DFT results

AgScO2 (silver scandium oxide) in P6_3/mmc, on the lattice of AgGaO2; GGA-PBEsol; ⟨d_NN⟩ 2.021 Å; avg. NN distance at the Sc site (6 neighbors) 2.032 Å
Ru2CuAl in I-4m2, on the lattice of Ag2CuAl; r²SCAN; DOS within ~0.2 eV of E_F 0.958 states/eV per atom; average band velocity magnitude at E_F 2.365 10⁵ m/s; direction-averaged Drude plasma frequency 3.390 eV; ab-plane unscreened plasma frequency 3.567 eV; intraband plasma frequency ω_p (E ∥ c) 3.006 eV; direction-averaged resistivity scaling figure of merit (ρ_0λ) 11.99 10⁻¹⁶ Ω m²